Relaxed structures from a DFT study of Sc on Zn's site in Zn4SeS3 (P-43m)

They can include metastable forms and reference structures, such as a clean host or a free molecule. Learned potentials proposed many of the starting structures, and made any amorphous part.

A periodic cell (S18ScSe6Zn23, charge +1), relaxed in r2SCAN:
48
Lattice="-5.4591 -5.4591 5.4591 -5.4591 5.4591 5.4591 -5.4591 0 -10.9182" pbc="T T T"
Zn -6.912 1.373 -6.824
S -8.125 -2.657 -5.542
Se -5.443 0.012 -5.47
S -8.201 2.729 -5.451
Zn -9.516 1.386 -4.059
Sc -9.476 -4.032 -4.032
Zn -6.813 -1.357 -4.033
S -10.989 -2.667 -2.674
S -5.454 -2.727 -2.728
S -8.183 0.002 -2.727
S -2.729 -0.01 -2.735
S -10.906 2.732 -2.747
S -5.442 2.709 -2.725
Zn -12.273 1.376 -1.453
Zn -6.809 -4.036 -1.354
Zn -9.492 -1.362 -1.361
Zn -4.055 -1.395 -1.395
Zn -6.851 1.397 -1.394
Zn -9.534 3.998 -1.347
S -8.186 -2.73 0
Se -10.92 0.011 0.014
Se -5.46 -0.008 -0.004
S -8.178 2.709 0.017
Zn -9.502 -4.061 1.404
Zn -12.266 -1.458 1.382
Zn -6.864 -1.389 1.397
Zn -1.436 -1.429 1.416
Zn -9.506 1.397 1.42
Zn -4.076 1.408 1.382
Zn -6.858 4.055 1.406
S -5.468 -2.729 2.718
S -8.187 -0.005 2.735
S -2.734 0.013 2.708
S -5.459 2.724 2.728
S -13.58 -0.083 2.796
Zn -6.899 -4.028 4.019
Zn -4.097 -1.358 4.004
Zn -4.04 4.029 4.025
Zn -9.518 -1.397 4.05
Zn -6.865 1.402 4.054
Se -5.496 5.43 5.42
S -8.196 -2.728 5.453
Se -10.908 -0.016 5.471
Se -5.463 0.005 5.454
S -8.191 2.725 5.456
Zn -6.911 -1.357 6.823
Zn -9.529 1.409 6.851
S -8.205 0.013 8.187

A periodic cell (S18ScSe6Zn23, charge -1), relaxed in r2SCAN:
48
Lattice="-5.4591 -5.4591 5.4591 -5.4591 5.4591 5.4591 -5.4591 0 -10.9182" pbc="T T T"
Zn -6.859 -1.379 -9.496
Zn -6.889 1.314 -6.767
S -8.095 -2.702 -5.662
S -8.203 2.745 -5.487
Se -10.909 -5.43 -5.435
Se -5.531 -0.08 -5.358
Se -10.904 0.008 -5.437
Zn -9.509 1.467 -4.056
Zn -4.085 1.331 -4.021
Sc -9.318 -3.888 -3.869
Zn -7.093 -1.668 -3.758
S -11.145 -2.697 -2.693
S -2.699 -0.008 -2.691
S -8.158 0.17 -2.719
S -10.925 2.744 -2.73
Zn -7.246 -3.647 -1.777
Zn -9.119 -1.783 -1.774
Zn -4.003 -1.394 -1.359
Zn -12.21 1.282 -1.448
Zn -6.829 1.487 -1.368
Zn -9.569 4.012 -1.287
Se -10.8 -0.116 -0.11
Se -5.47 -0.012 0.006
S -8.164 2.73 0.062
S -8.192 -2.734 0.2
Zn -12.199 -1.454 1.316
Zn -9.511 1.31 1.348
Zn -4.086 1.415 1.384
Zn -6.81 4.136 1.367
Zn -6.853 -1.38 1.473
S -5.447 -2.73 2.747
S -2.752 0.023 2.711
S -10.734 2.71 2.737
S -5.46 2.754 2.727
S -10.865 -2.725 2.753
S -13.586 -0.238 2.771
S -8.164 0.019 2.776
Zn -4.085 -1.357 4.011
Zn -6.864 -4.043 4.064
Zn -9.569 -1.314 4.102
Zn -6.848 1.426 4.073
S -8.229 -2.718 5.434
Se -11.025 0.111 5.362
S -8.16 2.73 5.503
Zn -6.961 -1.353 6.814
Zn -9.596 1.379 6.794
S -8.24 0.028 8.158
Zn -9.526 -1.374 9.511

A periodic cell (S18ScSe6Zn23, charge -3), relaxed in r2SCAN:
48
Lattice="-5.4591 -5.4591 5.4591 -5.4591 5.4591 5.4591 -5.4591 0 -10.9182" pbc="T T T"
Zn -6.794 -1.337 -9.52
Zn -9.448 -1.408 -6.897
Zn -6.832 1.321 -6.814
S -7.984 -2.802 -5.877
S -8.192 2.717 -5.552
Se -10.829 -5.378 -5.417
Se -5.53 -0.076 -5.355
Se -10.836 -0.01 -5.438
Zn -4.079 1.333 -4.011
Zn -9.437 1.484 -4.042
Sc -9.134 -3.765 -3.838
Zn -7.375 -1.634 -3.743
S -10.888 2.756 -2.78
S -11.131 -2.704 -2.726
S -2.718 -0.012 -2.626
S -8.147 0.338 -2.577
Zn -9.081 -1.848 -1.844
Zn -7.414 -3.713 -1.659
Zn -12.159 1.199 -1.562
Zn -4.084 -1.425 -1.36
Zn -14.968 -1.348 -1.406
Zn -6.829 1.608 -1.273
Zn -9.545 4.061 -1.327
Se -10.757 -0.129 -0.119
Se -5.484 0.019 0.054
S -8.199 2.8 0.155
S -8.18 -2.657 0.361
Zn -12.177 -1.506 1.266
Zn -9.6 1.38 1.403
Zn -4.064 1.428 1.398
Zn -6.82 4.161 1.437
Zn -6.859 -1.324 1.585
S -13.522 -0.356 2.698
S -2.729 0.026 2.682
S -10.842 -2.718 2.784
S -5.439 -2.719 2.779
S -8.185 0.106 2.839
S -10.866 2.73 2.774
S -5.453 2.756 2.753
Zn -6.836 -4.061 4.095
Zn -9.588 -1.279 4.106
Zn -6.823 1.444 4.152
S -8.247 -2.721 5.398
Se -11.05 0.127 5.404
S -8.166 2.771 5.533
Zn -6.911 -1.419 6.774
Zn -9.59 1.396 6.822
S -8.229 -0.039 8.067

A periodic cell (S18ScSe6Zn23, charge -3, atomic moments summing to 1.3 μB), relaxed in r2SCAN with forces of up to 0.12 eV/Å left:
48
Lattice="-5.4591 -5.4591 5.4591 -5.4591 5.4591 5.4591 -5.4591 0 -10.9182" pbc="T T T"
Zn -6.809 -1.353 -9.477
Zn -6.882 1.311 -6.76
S -8.065 -2.672 -5.771
S -8.219 2.738 -5.481
Se -10.874 -5.4 -5.412
Se -10.881 -0.009 -5.43
Se -5.543 -0.096 -5.332
Zn -4.074 1.341 -4.067
Zn -9.48 1.454 -4.026
Sc -9.247 -3.789 -3.805
Zn -7.269 -1.819 -3.672
S -2.671 0.027 -2.68
S -8.123 0.243 -2.666
S -10.912 2.729 -2.736
S -11.237 -2.67 -2.639
Zn -7.295 -3.668 -1.839
Zn -9.14 -1.818 -1.846
Zn -14.98 -1.354 -1.383
Zn -12.227 1.293 -1.441
Zn -6.819 1.557 -1.357
Zn -3.949 -1.374 -1.341
Zn -9.566 4.022 -1.28
Se -10.8 -0.088 -0.082
Se -5.448 0.024 0.009
S -8.155 2.745 0.112
S -8.171 -2.706 0.213
Zn -12.226 -1.43 1.33
Zn -9.536 1.348 1.392
Zn -4.056 1.443 1.384
Zn -6.801 4.143 1.392
Zn -6.854 -1.36 1.465
S -10.835 -2.713 2.738
S -5.456 -2.711 2.733
S -2.753 0.037 2.688
S -5.444 2.758 2.745
S -13.563 -0.318 2.82
S -8.145 0.039 2.792
S -10.678 2.755 2.795
Zn -4.051 -1.376 3.988
Zn -6.822 -4.038 4.087
Zn -9.567 -1.306 4.086
Zn -6.824 1.422 4.107
S -8.223 -2.698 5.411
Se -11.007 0.111 5.379
S -8.123 2.747 5.536
Zn -6.95 -1.373 6.842
Zn -9.587 1.399 6.808
S -8.254 0.03 8.143

A periodic cell (S18ScSe6Zn23, charge -2, atomic moments summing to 0.7 μB), relaxed in r2SCAN with forces of up to 0.14 eV/Å left:
48
Lattice="-5.4591 -5.4591 5.4591 -5.4591 5.4591 5.4591 -5.4591 0 -10.9182" pbc="T T T"
Zn -6.831 -1.36 -9.496
Zn -6.862 1.322 -6.772
S -8.029 -2.689 -5.731
S -8.198 2.746 -5.499
Se -10.892 -5.415 -5.433
Se -10.885 0.003 -5.439
Se -5.527 -0.073 -5.34
Zn -9.496 1.482 -4.056
Zn -4.082 1.337 -4.024
Sc -9.287 -3.851 -3.837
Zn -7.242 -1.737 -3.687
S -11.16 -2.665 -2.667
S -2.694 0.003 -2.67
S -8.159 0.232 -2.689
S -10.89 2.773 -2.739
Zn -9.084 -1.842 -1.821
Zn -7.277 -3.706 -1.715
Zn -12.187 1.3 -1.468
Zn -14.974 -1.355 -1.401
Zn -4.014 -1.395 -1.361
Zn -6.84 1.526 -1.348
Zn -9.541 4.061 -1.286
Se -10.787 -0.098 -0.107
Se -5.464 0.013 0.016
S -8.168 2.753 0.098
S -8.187 -2.707 0.244
Zn -12.184 -1.458 1.306
Zn -9.542 1.343 1.369
Zn -4.067 1.431 1.392
Zn -6.81 4.141 1.395
Zn -6.851 -1.354 1.49
S -2.741 0.035 2.701
S -5.453 2.759 2.742
S -10.85 -2.722 2.767
S -5.445 -2.705 2.759
S -13.517 -0.28 2.778
S -8.164 0.05 2.792
S -10.768 2.719 2.765
Zn -4.034 -1.372 4.023
Zn -6.847 -4.037 4.081
Zn -9.572 -1.299 4.1
Zn -6.838 1.435 4.104
S -8.23 -2.701 5.426
Se -11.016 0.122 5.393
S -8.161 2.749 5.518
Zn -6.938 -1.366 6.825
Zn -9.584 1.398 6.827
S -8.226 0.029 8.146

A periodic cell (S18ScSe6Zn23, atomic moments summing to 0.6 μB), relaxed in r2SCAN with forces of up to 0.14 eV/Å left:
48
Lattice="-5.4591 -5.4591 5.4591 -5.4591 5.4591 5.4591 -5.4591 0 -10.9182" pbc="T T T"
Zn -6.92 1.349 -6.824
S -8.055 -2.626 -5.631
Se -5.438 0.007 -5.462
S -8.212 2.71 -5.467
Se -10.894 -5.422 -5.41
Zn -9.517 1.397 -4.06
Zn -6.828 -1.39 -4.025
Sc -9.276 -3.845 -3.846
S -11.117 -2.636 -2.668
S -8.173 0.026 -2.743
S -2.711 -0.022 -2.709
S -10.91 2.72 -2.749
S -5.427 2.689 -2.725
Zn -6.959 -3.974 -1.476
Zn -9.438 -1.488 -1.477
Zn -12.254 1.326 -1.471
Zn -4.05 -1.411 -1.392
Zn -6.855 1.404 -1.395
Zn -9.542 3.978 -1.341
Se -10.877 -0.039 -0.031
Se -5.467 -0.016 0
S -8.176 2.698 0.032
S -8.191 -2.725 0.062
Zn -12.237 -1.499 1.338
Zn -9.488 -4.09 1.423
Zn -6.871 -1.382 1.428
Zn -9.511 1.363 1.402
Zn -4.091 1.415 1.385
Zn -6.844 4.079 1.38
S -5.482 -2.725 2.74
S -2.747 0.012 2.692
S -10.881 2.724 2.716
S -5.466 2.747 2.733
S -13.542 -0.22 2.796
S -8.191 0 2.757
Zn -4.095 -1.352 3.999
Zn -6.864 -4.068 4.08
Zn -9.555 -1.379 4.065
Zn -6.862 1.414 4.058
Zn -4.082 4.071 4.079
S -8.229 -2.73 5.437
Se -10.96 0.045 5.423
Se -5.469 -0.004 5.461
S -8.182 2.731 5.47
Zn -6.972 -1.345 6.813
Zn -9.565 1.42 6.838
Zn -6.852 4.063 6.851
S -8.251 0.022 8.18

A periodic cell (S18ScSe6Zn23, atomic moments summing to 0.6 μB), relaxed in r2SCAN with forces of up to 0.14 eV/Å left:
48
Lattice="-5.4591 -5.4591 5.4591 -5.4591 5.4591 5.4591 -5.4591 0 -10.9182" pbc="T T T"
Zn -6.921 1.358 -6.874
S -8.047 -2.612 -5.666
Se -5.459 0.004 -5.476
S -8.22 2.7 -5.489
Zn -9.523 1.375 -4.086
Sc -9.221 -3.973 -3.966
Zn -6.86 -1.371 -4.04
S -10.913 2.711 -2.779
S -11.055 -2.695 -2.707
S -8.212 -0.001 -2.732
S -2.739 -0.041 -2.72
S -5.439 2.658 -2.717
Zn -9.523 -1.479 -1.459
Zn -12.26 1.331 -1.487
Zn -6.915 -4.038 -1.406
Zn -4.08 -1.421 -1.392
Zn -6.883 1.377 -1.389
Zn -9.568 3.958 -1.337
S -8.214 -2.74 0.025
Se -10.918 -0.044 -0.016
Se -5.488 -0.03 0.005
Se -0.034 0.006 0.032
S -8.206 2.669 0.044
Zn -9.504 -4.104 1.408
Zn -12.255 -1.534 1.351
Zn -6.89 -1.41 1.412
Zn -9.55 1.35 1.421
Zn -4.105 1.405 1.379
Zn -6.874 4.04 1.401
S -5.503 -2.75 2.731
S -8.209 -0.021 2.748
S -2.771 -0.002 2.676
S -10.938 2.714 2.723
S -5.489 2.713 2.739
S -13.517 -0.249 2.839
Zn -4.118 -1.364 3.984
Zn -6.896 -4.081 4.068
Zn -9.561 -1.402 4.06
Zn -6.881 1.38 4.069
Zn -4.114 4.06 4.073
S -8.238 -2.742 5.437
Se -10.957 -0.007 5.456
Se -5.489 -0.034 5.459
S -8.224 2.698 5.461
Zn -6.955 -1.398 6.847
Zn -6.899 4.036 6.838
Zn -9.573 1.386 6.852
S -8.25 -0.004 8.188

A periodic cell (S18ScSe6Zn23, atomic moments summing to 0.7 μB), relaxed in r2SCAN with forces of up to 0.16 eV/Å left:
48
Lattice="-5.4591 -5.4591 5.4591 -5.4591 5.4591 5.4591 -5.4591 0 -10.9182" pbc="T T T"
Zn -6.854 1.403 -6.9
S -8.039 -2.579 -5.634
Se -5.396 0.032 -5.528
S -8.176 2.709 -5.501
Sc -9.355 -4.033 -4.063
Zn -6.785 -1.324 -4.105
Zn -9.492 1.381 -4.106
S -8.163 0 -2.763
S -2.71 -0.017 -2.762
S -10.879 2.723 -2.794
S -10.986 -2.62 -2.71
Zn -12.258 1.389 -1.479
Zn -6.815 -4.063 -1.392
Zn -9.515 -1.367 -1.413
Zn -4.041 -1.407 -1.426
Zn -6.837 1.391 -1.429
Zn -9.499 3.987 -1.389
S -8.164 -2.719 -0.04
Se -10.916 0.012 -0.004
Se -5.44 -0.01 -0.039
S -8.163 2.686 0.003
Zn -4.036 1.406 1.332
Zn -9.465 -4.067 1.361
Zn -12.247 -1.492 1.354
Zn -6.843 -1.39 1.367
Zn -9.511 1.39 1.4
Zn -6.842 4.044 1.38
S -10.859 -2.774 2.707
S -5.451 -2.718 2.698
S -8.174 -0.01 2.704
S -2.709 0.027 2.662
S -10.917 2.738 2.7
S -5.437 2.702 2.679
S -13.491 -0.17 2.81
Zn -6.845 -4.065 4.013
Zn -9.504 -1.401 4.031
Zn -4.06 -1.335 3.974
Zn -6.843 1.398 4.019
Zn -4.061 4.033 4.018
S -8.168 -2.729 5.407
Se -5.455 0.002 5.422
S -8.192 2.701 5.421
Se -5.498 5.393 5.393
Se -10.892 -0.019 5.454
Zn -6.904 -1.358 6.825
Zn -9.523 1.403 6.839
Zn -6.877 4.029 6.818
S -8.205 0.02 8.177

A periodic cell (S18ScSe6Zn23, charge -1), relaxed in r2SCAN with forces of up to 0.11 eV/Å left:
48
Lattice="-5.4591 -5.4591 5.4591 -5.4591 5.4591 5.4591 -5.4591 0 -10.9182" pbc="T T T"
Zn -6.987 1.391 -6.83
S -8.098 -2.63 -5.578
Se -5.45 0.077 -5.493
S -8.276 2.761 -5.486
Se -10.956 -5.402 -5.402
Zn -9.564 1.457 -4.05
Zn -6.842 -1.335 -4.029
Sc -9.379 -3.85 -3.808
S -5.422 -2.684 -2.765
S -8.188 0.112 -2.767
S -11.253 -2.631 -2.735
S -2.76 -0.005 -2.664
S -10.974 2.748 -2.725
S -5.482 2.733 -2.691
Zn -7.402 -3.574 -1.792
Zn -9.187 -1.803 -1.74
Zn -4.103 -1.39 -1.363
Zn -12.274 1.316 -1.415
Zn -6.912 1.46 -1.373
Zn -9.561 4.004 -1.351
Se -10.827 -0.094 -0.124
Se -5.521 0.021 0.025
S -8.222 2.739 0.058
S -8.193 -2.662 0.287
Zn -12.227 -1.457 1.288
Zn -1.449 -1.368 1.423
Zn -9.586 1.352 1.367
Zn -4.137 1.455 1.39
Zn -6.871 4.167 1.361
Zn -9.528 -4.05 1.49
Zn -6.879 -1.314 1.548
S -13.604 -0.25 2.721
S -2.814 0.03 2.709
S -5.527 2.785 2.726
S -5.49 -2.702 2.803
S -8.245 0.073 2.808
Zn -6.921 -4.03 4.096
Zn -9.67 -1.282 4.108
Zn -4.117 -1.34 4.057
Zn -6.921 1.483 4.087
Zn -4.144 4.114 4.059
S -8.312 -2.682 5.419
Se -11.111 0.165 5.361
Se -5.519 0.045 5.47
S -8.246 2.766 5.516
Zn -7.059 -1.297 6.789
Zn -9.675 1.411 6.815
S -8.31 0.072 8.18

A periodic cell (S18ScSe6Zn23, charge -1), relaxed in r2SCAN with forces of up to 0.11 eV/Å left:
48
Lattice="-5.4591 -5.4591 5.4591 -5.4591 5.4591 5.4591 -5.4591 0 -10.9182" pbc="T T T"
Zn -6.931 1.336 -6.755
S -8.12 -2.689 -5.723
Se -10.91 0.046 -5.461
S -8.228 2.819 -5.506
Se -5.593 -0.065 -5.353
Zn -4.143 1.373 -4.09
Zn -9.523 1.531 -4.079
Sc -9.351 -3.818 -3.895
Zn -7.343 -1.803 -3.602
S -10.939 2.813 -2.764
S -11.198 -2.682 -2.691
S -2.738 0.052 -2.733
S -8.178 0.278 -2.733
Zn -9.164 -1.719 -1.829
Zn -6.984 -3.878 -1.53
Zn -12.218 1.339 -1.488
Zn -4.052 -1.342 -1.413
Zn -6.853 1.559 -1.398
Zn -9.612 4.083 -1.295
Se -10.814 -0.057 -0.134
Se -5.491 0.052 -0.029
S -8.183 2.799 0.043
S -8.216 -2.72 0.096
Zn -12.227 -1.377 1.296
Zn -9.534 1.379 1.32
Zn -6.888 -1.344 1.393
Zn -1.416 -1.321 1.39
Zn -4.101 1.467 1.362
Zn -6.852 4.16 1.379
S -10.885 -2.663 2.711
S -5.491 -2.682 2.698
S -8.172 0.067 2.725
S -2.783 0.063 2.683
S -10.799 2.735 2.72
S -5.482 2.794 2.71
S -13.598 -0.147 2.78
Zn -6.892 -4 4.031
Zn -9.55 -1.295 4.026
Zn -4.101 -1.338 3.981
Zn -6.864 1.462 4.059
Se -5.471 -5.373 5.444
S -8.242 -2.668 5.405
Se -10.967 0.096 5.395
S -8.188 2.796 5.456
Zn -6.962 -1.316 6.794
Zn -9.571 1.463 6.798
S -8.247 0.069 8.126
Zn -9.547 -1.321 9.48

A periodic cell (S18ScSe6Zn23, charge -1, atomic moments summing to 1.2 μB), relaxed in r2SCAN with forces of up to 0.13 eV/Å left:
48
Lattice="-5.4591 -5.4591 5.4591 -5.4591 5.4591 5.4591 -5.4591 0 -10.9182" pbc="T T T"
Zn -6.948 1.41 -6.839
S -8.137 -2.581 -5.631
Se -5.487 0.037 -5.463
S -8.281 2.739 -5.48
Se -10.92 -5.374 -5.403
Zn -9.572 1.416 -4.064
Zn -6.914 -1.419 -4.038
Sc -9.312 -3.856 -3.741
S -5.416 -2.666 -2.737
S -11.199 -2.543 -2.659
S -8.23 0.043 -2.74
S -2.73 0.027 -2.712
S -10.971 2.727 -2.746
S -5.467 2.708 -2.731
Zn -7.141 -3.842 -1.617
Zn -9.504 -1.474 -1.457
Zn -4.066 -1.354 -1.388
Zn -12.358 1.389 -1.445
Zn -6.906 1.434 -1.408
Zn -9.593 3.983 -1.34
Se -10.943 0.008 -0.029
Se -5.512 0.022 0.005
S -8.219 2.708 0.043
S -8.23 -2.658 0.111
Zn -12.294 -1.482 1.328
Zn -6.881 4.127 1.349
Zn -9.523 -4.058 1.412
Zn -1.413 -1.348 1.391
Zn -9.571 1.391 1.408
Zn -4.125 1.454 1.382
Zn -6.913 -1.336 1.463
S -5.521 -2.685 2.741
S -2.778 0.06 2.681
S -5.519 2.781 2.716
S -13.57 -0.288 2.822
S -8.244 0.046 2.78
Zn -4.107 -1.33 3.992
Zn -6.889 -4.026 4.094
Zn -9.641 -1.328 4.072
Zn -6.906 1.46 4.071
Zn -4.149 4.12 4.067
S -8.289 -2.683 5.42
Se -5.521 0.019 5.445
Se -11.059 0.132 5.374
S -8.224 2.776 5.483
Zn -7.036 -1.306 6.814
Zn -9.639 1.45 6.815
S -8.323 0.075 8.166

A periodic cell (S18ScSe6Zn23, charge -1), relaxed in r2SCAN:
48
Lattice="-5.4591 -5.4591 5.4591 -5.4591 5.4591 5.4591 -5.4591 0 -10.9182" pbc="T T T"
Zn -6.857 -1.385 -9.495
Zn -6.89 1.317 -6.769
S -8.092 -2.699 -5.657
S -8.201 2.741 -5.484
Se -10.91 -5.431 -5.433
Se -5.522 -0.073 -5.362
Se -10.906 0.006 -5.438
Zn -9.511 1.465 -4.055
Zn -4.077 1.334 -4.016
Sc -9.322 -3.887 -3.867
Zn -7.065 -1.636 -3.785
S -11.152 -2.694 -2.696
S -2.698 -0.013 -2.689
S -8.159 0.165 -2.72
S -10.923 2.741 -2.723
Zn -7.278 -3.625 -1.803
Zn -9.13 -1.78 -1.77
Zn -4.005 -1.399 -1.359
Zn -12.214 1.279 -1.444
Zn -6.827 1.481 -1.365
Zn -9.561 4.009 -1.286
Se -10.798 -0.115 -0.11
Se -5.467 -0.016 0.01
S -8.163 2.725 0.064
S -8.19 -2.733 0.203
Zn -12.195 -1.456 1.316
Zn -9.511 1.309 1.353
Zn -4.085 1.414 1.385
Zn -6.806 4.134 1.366
Zn -6.853 -1.381 1.476
S -2.75 0.021 2.712
S -10.743 2.71 2.735
S -5.457 2.753 2.727
S -10.866 -2.729 2.754
S -5.446 -2.731 2.75
S -13.584 -0.243 2.768
S -8.163 0.019 2.78
Zn -4.084 -1.358 4.012
Zn -6.864 -4.045 4.065
Zn -9.571 -1.315 4.103
Zn -6.847 1.428 4.074
S -8.23 -2.719 5.433
Se -11.027 0.111 5.36
S -8.162 2.728 5.504
Zn -6.967 -1.35 6.811
Zn -9.598 1.376 6.794
S -8.243 0.026 8.159
Zn -9.526 -1.377 9.515

A periodic cell (S36ScSe12Zn47, charge +1), relaxed in r2SCAN with forces of up to 0.13 eV/Å left:
96
Lattice="5.4591 10.9182 5.4591 5.4591 5.4591 -10.9182 -5.4591 10.9182 -5.4591" pbc="T T T"
Zn 1.371 14.911 -12.265
Se 0.007 10.921 -10.914
S 2.747 13.633 -10.905
Se 0.004 16.38 -10.92
S 2.734 19.107 -10.912
Zn 3.996 9.565 -9.548
Zn 1.407 12.313 -9.512
Zn -1.406 14.97 -9.534
Zn 4.066 14.982 -9.506
Zn 1.407 17.775 -9.506
Zn 4.067 20.448 -9.51
S 2.722 10.929 -8.171
S 5.46 13.641 -8.188
S 0.014 13.662 -8.204
S 2.738 16.382 -8.188
S 5.457 19.103 -8.191
S 2.727 21.832 -8.189
S 5.457 24.551 -8.182
S 5.377 8.254 -8.115
Zn 1.387 9.511 -6.869
Zn -1.346 12.288 -6.923
Zn 1.412 14.985 -6.861
Zn 6.85 14.975 -6.863
Zn 4.065 17.778 -6.854
Zn 1.389 20.435 -6.867
Zn 6.841 20.438 -6.872
Zn 4.049 23.217 -6.851
Zn 3.992 6.827 -6.805
Zn 6.881 9.566 -6.801
Zn 4.063 12.327 -6.848
Se 0.005 5.461 -5.455
Se 0.001 10.919 -5.457
S 2.723 13.648 -5.46
S 8.182 13.644 -5.458
S -2.657 13.717 -5.54
Se 0.02 16.392 -5.466
Se 5.462 16.374 -5.459
S 2.727 19.111 -5.469
S 8.173 19.107 -5.46
S 2.712 8.201 -5.446
Se 5.455 10.931 -5.441
Zn 1.407 6.852 -4.053
Zn -1.348 9.454 -4.091
Zn 4.056 9.524 -4.052
Zn 1.413 12.316 -4.054
Zn 4.054 14.976 -4.07
Zn 1.421 17.781 -4.058
Zn 6.844 17.773 -4.054
Zn 4.059 20.428 -4.081
Zn 6.862 12.321 -4.04
Sc -4.028 12.36 -4.027
Zn 9.48 14.934 -4.024
Zn -1.336 15.028 -4.037
S -2.724 5.454 -2.724
S 2.749 5.468 -2.739
S 0.015 8.176 -2.716
S 5.46 8.19 -2.74
S -2.666 10.842 -2.666
S 2.731 10.922 -2.725
S 0.009 13.649 -2.725
S 5.452 13.652 -2.733
S -2.719 16.374 -2.721
S 2.731 16.373 -2.734
S 8.179 16.374 -2.729
S 0.002 19.102 -2.736
S 5.449 19.108 -2.732
S 2.733 21.834 -2.739
Zn 1.369 4.107 -1.466
Zn -1.395 6.846 -1.399
Zn 4.071 6.869 -1.4
Zn 1.414 9.522 -1.395
Zn 4.066 12.317 -1.397
Zn 1.412 14.989 -1.391
Zn 6.84 14.969 -1.401
Zn -1.383 17.78 -1.383
Zn 4.068 17.758 -1.411
Zn 1.437 20.394 -1.44
Zn -1.344 12.343 -1.345
Se 0.011 5.454 0.011
S 2.731 8.181 -0.001
Se 0.017 10.91 0.016
Se 5.459 10.915 0.002
S 2.73 13.642 -0.003
S 8.188 13.649 -0.01
Se 0.008 16.379 0.007
S 2.736 19.092 -0.003
Zn 1.413 6.863 1.412
Zn 4.057 9.515 1.389
Zn 1.409 12.324 1.408
Zn 6.866 12.314 1.384
Zn 4.048 14.979 1.381
Zn 1.411 17.767 1.41
S 2.733 10.916 2.731
S 5.458 13.646 2.712
Zn 4.022 12.355 4.021
Se 5.435 10.885 5.434

A periodic cell (S36ScSe12Zn47, charge -1), relaxed in r2SCAN:
96
Lattice="5.4591 10.9182 5.4591 5.4591 5.4591 -10.9182 -5.4591 10.9182 -5.4591" pbc="T T T"
Se 0.024 16.386 -16.339
Sc 1.579 17.944 -14.74
S 2.739 10.91 -13.627
Zn 3.594 18.211 -12.714
Zn 1.814 19.985 -12.674
Zn 4.076 12.308 -12.296
Zn 1.384 14.873 -12.257
Zn 4.087 23.247 -12.288
Se 0.011 10.914 -10.903
Se 5.467 10.898 -10.896
S 2.756 13.612 -10.875
S -2.727 13.656 -10.879
Se 0.036 16.377 -10.901
Se 5.465 21.816 -10.888
S 2.755 19.119 -10.645
Zn 3.95 9.553 -9.558
Zn 4.134 15.033 -9.574
Zn 6.787 17.708 -9.584
Zn 1.415 12.31 -9.496
Zn 6.869 12.333 -9.503
Zn -1.371 14.988 -9.505
Zn 6.864 23.22 -9.503
Zn 1.404 17.765 -9.415
Zn 4.093 20.456 -9.392
S 2.713 10.929 -8.159
S 5.45 13.646 -8.201
S 0.034 13.655 -8.188
S 2.754 16.331 -8.163
S 8.167 16.367 -8.202
S 5.499 19.073 -8.151
S 5.438 24.536 -8.177
S 5.201 8.215 -8.149
S 2.719 21.868 -8.136
Zn 1.41 9.49 -6.853
Zn -1.336 12.269 -6.918
Zn 6.856 14.95 -6.875
Zn 4.069 17.747 -6.856
Zn 9.513 17.732 -6.857
Zn 1.39 20.425 -6.86
Zn 6.856 20.423 -6.853
Zn 3.977 6.798 -6.783
Zn 4.151 12.25 -6.818
Zn 1.442 14.959 -6.824
Zn 4.045 23.24 -6.818
Se 5.598 10.783 -5.589
S -2.633 13.709 -5.594
S 2.772 13.602 -5.468
S 8.182 13.636 -5.451
Se 5.458 16.338 -5.452
Se 0.024 16.378 -5.46
S 2.735 19.092 -5.466
S 8.166 19.072 -5.475
Se 0.007 5.436 -5.441
S 2.715 8.186 -5.418
Se 0.013 10.892 -5.446
Zn -1.339 9.381 -4.105
Zn 4.143 9.559 -4.116
Zn 6.819 12.234 -4.116
Zn 1.453 12.294 -4.051
Zn 4.065 14.93 -4.052
Zn 9.506 14.959 -4.064
Zn 6.851 17.738 -4.06
Zn 1.412 17.769 -4.051
Zn 4.07 20.407 -4.077
Zn 1.414 6.845 -4.04
Zn -1.371 14.975 -4.009
S 0.11 13.668 -2.757
S 2.753 5.467 -2.725
S 0.038 8.146 -2.7
S 5.427 8.185 -2.694
S -2.678 10.643 -2.712
S 2.763 10.88 -2.74
S 5.464 13.596 -2.733
S 8.164 16.334 -2.712
S 2.747 16.358 -2.737
S -2.676 16.457 -2.747
S 0.016 19.111 -2.727
S 5.47 19.087 -2.73
S 2.741 21.807 -2.735
Zn 1.381 4.088 -1.45
Zn 4.053 6.872 -1.354
Zn 1.355 9.588 -1.358
Zn 4.051 12.287 -1.397
Zn 6.834 14.93 -1.391
Zn 1.433 14.97 -1.373
Zn 4.075 17.733 -1.414
Zn 1.394 20.43 -1.386
Se -0.123 11.033 -0.137
S 2.705 8.208 -0.003
Se 5.463 10.906 0.021
S 2.736 13.619 0.017
S 2.73 19.052 -0.032
Zn 4.043 9.503 1.405
Zn 6.864 12.307 1.417
Zn 4.039 14.954 1.405
S 5.449 13.632 2.74
